Computed values

When gaseous S(NEt2)2 (name: bis(diethylamido)sulfur) is calculated with ωB97X-D3(BJ), the S Hirshfeld charge is 0.09 e, the least positive Hirshfeld charge on one diethylamido ligand is -0.05 e and the most positive Hirshfeld charge on one diethylamido ligand is -0.03 e.